Calculated properties

Calculations on a neutral copper-site vacancy (VCu) in Cu₂ZnAlTe₄ in I4̄2m, no. 121 (supercell of 32 atoms) with r2SCAN yield a mean outward shift of the defect site's first shell of neighbours of -0.080 Å and a largest shift of a host atom of 0.081 Å.
With r2SCAN, we obtain for a neutral nitrogen-on-carbon antisite (NC) in HfTi₄C₂N₃ in C2/m, no. 12 (supercell of 30 atoms) a mean outward shift of the defect site's first shell of neighbours of 0.016 Å and a largest shift of a host atom of 0.026 Å.
With r2SCAN, we obtain for a neutral Si vacancy (site 2 of 3) in Sc2IrPd3Si4 in P-4m2 (40-atom cell) a mean outward shift of the defect site's first shell of neighbours of -0.050 Å and a largest shift of a host atom of 0.122 Å.
Calculations on a neutral zinc-site vacancy (VZn) (site 4 of 5) in CdZn₇Se₂Te₆ in Pmm2, no. 25 (supercell of 32 atoms) with r2SCAN yield a mean outward shift of the defect site's first shell of neighbours of -0.062 Å and a largest shift of a host atom of 0.141 Å.
Calculations on a neutral copper-on-nickel antisite (CuNi) (site 2 of 2) in Ni₂CuAl₃ in P2₁/m, no. 11 (supercell of 24 atoms) with r2SCAN yield a mean outward shift of the defect site's first shell of neighbours of 0.031 Å and a largest shift of a host atom of 0.034 Å.
With r2SCAN, we obtain for a neutral Se vacancy (site 2 of 3) in Pb4Sn2S3Se3 in Pmm2 (24-atom cell) a mean outward shift of the defect site's first shell of neighbours of -0.147 Å and a largest shift of a host atom of 0.380 Å.
With r2SCAN, we obtain for a neutral silicon-on-germanium antisite (SiGe) in GeSi₈C in Cm, no. 8 (supercell of 60 atoms) a mean outward shift of the defect site's first shell of neighbours of -0.031 Å and a largest shift of a host atom of 0.037 Å.
Calculations on a neutral tantalum-on-aluminum antisite (TaAl) in TaIrAl in P6̄2m, no. 189 (supercell of 27 atoms) with r2SCAN yield a mean outward shift of the defect site's first shell of neighbours of 0.027 Å and a largest shift of a host atom of 0.262 Å.
With r2SCAN, we obtain for a neutral tantalum-on-antimony antisite (TaSb) in TaPd₉Sb₂ in P4/mmm, no. 123 (supercell of 24 atoms) a mean outward shift of the defect site's first shell of neighbours of -0.061 Å and a largest shift of a host atom of 0.122 Å.
With HSE06, we obtain for a neutral selenium-site vacancy (VSe) (site 2 of 3) in Pb₇S₃Se₃Te in Cm, no. 8 (supercell of 42 atoms) a mean outward shift of the defect site's first shell of neighbours of -0.120 Å and a largest shift of a host atom of 0.368 Å.
With r2SCAN, we obtain for a neutral chromium-site vacancy (VCr) in CrPt₆Sb in P4/mmm, no. 123 (supercell of 32 atoms) a mean outward shift of the defect site's first shell of neighbours of -0.044 Å and a largest shift of a host atom of 0.095 Å.
With r2SCAN, we obtain for a neutral rubidium-site vacancy (VRb) in Rb₂MnSe₂ in Ibam, no. 72 (supercell of 30 atoms) (remark: not the ground state) a mean outward shift of the defect site's first shell of neighbours of -0.025 Å and a largest shift of a host atom of 0.287 Å.